Calculated properties

crystal & space group & case & functional & remark & result \\
\hline
Co₂NbTe₃ & P2₁/m & nanosheet, 1 monolayer & HSEsol & - & density of states within about 0.2 eV of the Fermi level 0.119 states/eV per atom; largest spin moment on one atom 1.950 μB \\
TaNbIn & I4mm & (100) surface, 8.7 Å film & N12 & - & density of states within about 0.2 eV of the Fermi level 1.134 states/eV per atom \\
CuNi₃ & C2/m & (010) surface plane, 7.4 Å thick film & HISS & doubtful: the run may have ended in a false, metastable or unconverged electronic or spin state & density of states within about 0.2 eV of the Fermi level 0.263 states/eV per atom; spin polarisation near the Fermi level 3.43 %; largest spin moment on one atom 0.995 μB \\
Zn₂Fe & I4/mmm & (110) surface plane, 7.3 Å thick film & DFT-PBEsol & - & density of states within about 0.2 eV of the Fermi level 0.514 states/eV per atom; largest spin moment on one atom 2.459 μB \\
Ti2CoAl & R3m & (11-20) surface, 8.5 Å film & DFT-r2SCAN & doubtful & density of states within about 0.2 eV of the Fermi level 0.685 states/eV per atom; spin polarisation near the Fermi level -3.44 %; largest spin moment on one atom 1.472 μB \\
AlZnCuCa & R3m & - & MS-PBEl & - & density of states within about 0.2 eV of the Fermi level 0.399 states/eV per atom; mean Fermi velocity 7.166 10⁵ m/s \\
CuCoLa₂O₆ & R3̄ & (112̄0) surface plane, 10.9 Å thick film & BEEF-vdW & - & density of states within about 0.2 eV of the Fermi level 0.554 states/eV per atom; spin polarisation near the Fermi level -61.03 %; largest spin moment on one atom 1.897 μB \\
Mo₂Nb₂Zr & - & slab model of the (001) surface, approximately 9 Å thick, indexed in the unit cell of the ordered structure & DFT (LDA) & - & density of states within about 0.2 eV of the Fermi level 1.145 states/eV per atom \\
Zn₂Pt₃ & - & slab model of the (0001) surface, ~11 Å thick ({111} of the parent cubic lattice), outermost Pt replaced by Rh & DFT-HSE06 & - & density of states within about 0.2 eV of the Fermi level 0.373 states/eV per atom \\
Pt & I4/mmm & (110) surface, 11.9 Å film & OFR2 & - & density of states within about 0.2 eV of the Fermi level 1.197 states/eV per atom \\
Zn₂Mg₃Sr₄ & C2/m & (110) surface plane, 17.0 Å thick film & DFT-PBEsol & - & density of states within about 0.2 eV of the Fermi level 0.907 states/eV per atom \\
ZnRh₂Ta & I4/mmm & (100) surface plane, 6.1 Å thick film & HISS+SOC & - & density of states within about 0.2 eV of the Fermi level 0.758 states/eV per atom \\